First-principles data

At the transition-state theory on rev-vdW-DF2//r2SCAN+rVV10 level, the reaction O-H* + Ru(tmm)(CO)3 → O-Ru(CO)3(tmm·H)* (Ru(tmm)(CO)3 = tricarbonyl(trimethylenemethane)ruthenium) at a full inhibitor layer of octylphosphonic acid (bound by OctPO3H2 + OH* → PC8H18O3* + H2O; 0.7 per nm²) on methylated amorphous SiO2 (a model of SiOCH), with 2.8 Si-CH3 and 1.4 OH per nm² (1.45 nm² cell, gas at 10 Pa) (remark: not checked against measurements; one patch of a glass that a learned potential made; the slab may have a lower form; with estimated vibrations) shows a log10 of the first-order rate constant for reaction of the adsorbed species, in s⁻¹, at 250 °C of -10.7. At the transition-state theory on HSE06-D3(BJ)//r2SCAN+rVV10 level, the reaction N-H* + HfCl4 → N-HfCl3* + HCl at a full inhibitor layer of 1,2-ethanedithiol (bound by ethanedithiol + NH2* → C2H5S2* + NH3; 3.4 per nm²) on a-Si3N4 with an areal density of 4.3 per nm² for NH2 and 4.3 per nm² for NH (supercell area 1.16 nm², p_gas = 10 Pa) (remark: not checked against measurements; from a constrained structure, not a true saddle; its edge-sharing tetrahedra may be unusually reactive; one patch of a glass that a learned potential made; the reference layer relaxed to a lower form; the slab has a lower form; with estimated vibrations) shows a log10 of the first-order rate constant for reaction of the adsorbed species, in s⁻¹, at 250 °C of -6.0. According to transition-state theory on optB88-vdW//r2SCAN+rVV10, the reaction Si(nPr)(OMe)3 → Si(nPr)(OMe)2* + OMe* (with further changes of bonds; Si(nPr)(OMe)3 = trimethoxy(propyl)silane) on amorphous HfO2 surface bearing 6.7 OH groups per nm² (supercell area 1.19 nm², p_gas = 10 Pa) (remark: r2SCAN+rVV10 missed its lab check on sticking probabilities; a lower path may exist; one patch of a glass that a learned potential made; with estimated vibrations) has a log10 of the first-order rate constant for reaction of the adsorbed species, in s⁻¹, at 250 °C of 2.5. At the transition-state theory on optB88-vdW//r2SCAN+rVV10 level, the reaction [C4H12NSi]* + Mo(cht)(CO)3 → [C4H12NSi]Mo(cht)(CO)2* + CO (Mo(cht)(CO)3 = tricarbonyl(cycloheptatriene)molybdenum) at a full inhibitor layer of bis(dimethylamino)dimethylsilane (bound by SiMe2(NMe2)2 + H* → SiC4H12N* + C2H7N; 1.8 per nm²), less one molecule per cell, on amorphous Al2O3 surface bearing 7.2 OH groups per nm² (supercell area 1.11 nm², p_gas = 10 Pa) (remark: not checked against measurements; from a constrained structure, not a true saddle; one patch of a glass that a learned potential made; the constraint may raise the top; the slab has a lower form; with estimated vibrations) shows a log10 of the first-order rate constant for reaction of the adsorbed species, in s⁻¹, at 250 °C of -5.2. According to transition-state theory on optB88-vdW//r2SCAN+rVV10, the reaction HfCp(OMe)3 → C8H13HfO3* + H* (by C-H scission, with the H going to the surface's N; HfCp(OMe)3 = (cyclopentadienyl)trimethoxohafnium) on clean TiN (100) facet (supercell area 1.16 nm², p_gas = 10 Pa) (remark: r2SCAN+rVV10 missed its lab check on sticking probabilities; crowded by its periodic images) has a log10 of the first-order rate constant for reaction of the adsorbed species, in s⁻¹, at 250 °C of 1.4. At the transition-state theory on rev-vdW-DF2//r2SCAN+rVV10 level, the reaction [CH3S]* + HfCl4 → Cl* + [CH3S]HfCl3 at a full inhibitor layer of methanethiol (bound by MeSH → CH3S* + ½ H2; 8.1 per nm²) on bare tungsten(110) (supercell area 1.48 nm², p_gas = 10 Pa) (remark: not checked against measurements; from a constrained structure, not a true saddle; with estimated vibrations) shows a log10 of the first-order rate constant for reaction of the adsorbed species, in s⁻¹, at 250 °C of -8.2. According to transition-state theory on optB88-vdW//r2SCAN+rVV10, the reaction CoCp2 → C10H9Co* + H* (by C-H scission; CoCp2 = bis(cyclopentadienyl)cobalt) at a full inhibitor layer of aniline (bound by aniline → C6H6N* + ½ H2; 5.4 per nm²) on bare copper(111) (supercell area 1.48 nm², p_gas = 10 Pa) (remark: not checked against measurements; a structure isn't fully relaxed; a surface atom is drawn up, over an unknown barrier; from a constrained structure, not a true saddle; with estimated vibrations) has a log10 of the first-order rate constant for reaction of the adsorbed species, in s⁻¹, at 250 °C of -14.2. According to transition-state theory on optB88-vdW//r2SCAN+rVV10, the reaction [C6H17N2Si]* + HfCp(NMe2)3 → NMe2* + [C6H17N2Si]Hf(C5H5)(NMe2)2* (HfCp(NMe2)3 = (cyclopentadienyl)tris(dimethylamido)hafnium) at a full inhibitor layer of bis(dimethylamino)dimethylsilane (bound by SiMe2(NMe2)2 → SiC6H17N2* + ½ H2; 1.9 per nm²) on bare ruthenium(0001) (supercell area 1.57 nm², p_gas = 10 Pa) (remark: not checked against measurements; a structure isn't fully relaxed; from a constrained structure, not a true saddle; with estimated vibrations) has a log10 of the first-order rate constant for reaction of the adsorbed species, in s⁻¹, at 250 °C of -23.3. According to transition-state theory on HSE06-D3(BJ)//r2SCAN+rVV10, the reaction Ru(tmm)(CO)3 → Ru(tmm)(CO)2* + CO (Ru(tmm)(CO)3 = tricarbonyl(trimethylenemethane)ruthenium) at a full inhibitor layer of aniline (bound by aniline + OH* → C6H6N* + H2O; 3.9 per nm²), less one molecule per cell, on amorphous Ta2O5 surface bearing 4.7 OH groups per nm² (supercell area 1.27 nm², p_gas = 10 Pa) (remark: not checked against measurements; one patch of a glass that a learned potential made; the slab has a lower form; with estimated vibrations) has a log10 of the first-order rate constant for reaction of the adsorbed species, in s⁻¹, at 250 °C of -6.7. At the transition-state theory on optB88-vdW//r2SCAN+rVV10 level, the reaction Hf(OiPr)4 → Hf(OiPr)3* + OiPr* (Hf(OiPr)4 = tetraisopropoxohafnium) on amorphous TiO2 with 4.1 OH per nm² (1.46 nm² cell, gas at 10 Pa) (remark: r2SCAN+rVV10 missed its lab check on sticking probabilities; a lower path may exist; one patch of a glass that a learned potential made) shows a log10 of the first-order rate constant for reaction of the adsorbed species, in s⁻¹, at 250 °C of 7.2. At the transition-state theory on rev-vdW-DF2//r2SCAN+rVV10 level, the reaction Mo(PhEt)2 → Mo(PhEt)* + PhEt* (Mo(PhEt)2 = bis(ethylbenzene)molybdenum) at a full inhibitor layer of butanal (bound by butanal → C4H7O* + ½ H2; 5.9 per nm²), less one molecule per cell, on bare molybdenum(110) (supercell area 1.54 nm², p_gas = 10 Pa) (remark: not checked against measurements; a structure isn't fully relaxed; from a constrained structure, not a true saddle; the inhibitors move aside, over an unknown barrier; with estimated vibrations) shows a log10 of the first-order rate constant for reaction of the adsorbed species, in s⁻¹, at 250 °C of -63.7.